r²SCAN + harmonic transition-state theory run on a regular O atom near the interface of SiO2 on 4H-SiC(1-100), 1.3 Å into the amorphous SiO2 from interface 2, total charge +1, reaction: H in a bond of the channel → H on the interface's O (remark: one path at one site in one model; the bonds that change differ from those named; only H's modes are counted; no tunnelling; not checked against measurements) finished: hydrogen/deuterium rate ratio of the forward reaction at 125 °C = 2.9, hydrogen/deuterium rate ratio of the forward reaction at 400 °C = 2.0, ratio of reverse rate constants for H and D, kr(H)/kr(D), at 125 °C = 4.0, ratio of reverse rate constants for H and D, kr(H)/kr(D), at 400 °C = 2.4
r²SCAN + harmonic transition-state theory run on near-interfacial O vacancy in the am-Al2O3/ZnO(11-20) heterostructure, 2.3 Å into the ZnO from interface 1, total charge 0, reaction: the O vacancy + H2 → 2 H on its cations (remark: one path at one site in one model; more than one step, with one saddle converged; only H's modes are counted; no tunnelling; not checked against measurements) finished: hydrogen/deuterium rate ratio of the forward reaction at 125 °C = 3.5, hydrogen/deuterium rate ratio of the forward reaction at 400 °C = 2.4, ratio of reverse rate constants for H and D, kr(H)/kr(D), at 125 °C = 1.8, ratio of reverse rate constants for H and D, kr(H)/kr(D), at 400 °C = 1.6
r²SCAN + harmonic transition-state theory run on Ga dangling bond back-bonded to three N atoms near the interface of SiO2 on the polar faces of Al0.25Ga0.75N, 0.6 Å into the Al0.25Ga0.75N from interface 1, the metal face, (0001), of Al0.25Ga0.75N against SiO2, total charge 0, reaction: among the atoms of Ga• + H2O, a step that breaks Ga-O and O-H and forms Al-O, Ga-H, Ga-O and Ga-O (remark: one path at one site in one model; a more direct path may be much lower; may include a change elsewhere in the stack; the reactants have a lower arrangement; only H's modes are counted, with one too many at the saddle; no tunnelling; not checked against measurements) finished: hydrogen/deuterium rate ratio of the forward reaction at 125 °C = 4.3, hydrogen/deuterium rate ratio of the forward reaction at 400 °C = 2.0
r²SCAN + harmonic transition-state theory run on regular Si–O bond in the interfacial region of HfO2 on Si(001), 0.1 Å into the Si from interface 2, the lower (001) face of Si against HfO2, total charge 0, reaction: Si-O + H2 → Si-H + H-O (remark: one path at one site in one model; only H's modes are counted; no tunnelling; not checked against measurements) finished: hydrogen/deuterium rate ratio of the forward reaction at 125 °C = 1.4, hydrogen/deuterium rate ratio of the forward reaction at 400 °C = 1.6
r²SCAN + harmonic transition-state theory run on an O dangling bond (backed by one Si) near the interface of SiO2 on Si(110), 5.7 Å into the amorphous SiO2 from interface 1, total charge 0, reaction: O-H → bare O + H on a nearby anion (remark: one path at one site in one model; only H's modes are counted; no tunnelling; not checked against measurements) finished: hydrogen/deuterium rate ratio of the forward reaction at 125 °C = 3.0, hydrogen/deuterium rate ratio of the forward reaction at 400 °C = 2.2
r²SCAN + harmonic transition-state theory run on O vacancy near the interface of SiO2 on Si0.75Ge0.25(001) strained to Si, 0.9 Å into the Si0.75Ge0.25 from interface 1, total charge 0, reaction: Si-Si + HCl → Si-Cl + H-Si (remark: one path at one site in one model; an end point may not be fully relaxed; more than one step, with one saddle converged; only H's modes are counted; no tunnelling; not checked against measurements) finished: hydrogen/deuterium rate ratio of the forward reaction at 125 °C = 3.1, hydrogen/deuterium rate ratio of the forward reaction at 400 °C = 2.1, ratio of reverse rate constants for H and D, kr(H)/kr(D), at 125 °C = 2.6, ratio of reverse rate constants for H and D, kr(H)/kr(D), at 400 °C = 1.9
r²SCAN + harmonic transition-state theory run on an O dangling bond (backed by one Si) near the interface of SiO2 on Si0.5Ge0.5(001) strained to Si, 5.3 Å into the amorphous SiO2 from interface 1, total charge 0, reaction: O-H + H′2 → O-H′ + HH′ (remark: one path at one site in one model; the reactants have a lower arrangement; only H's modes are counted; no tunnelling; the same calculation in HSE06 missed its lab check) finished: hydrogen/deuterium rate ratio of the forward reaction at 125 °C = 3.2, hydrogen/deuterium rate ratio of the forward reaction at 400 °C = 2.6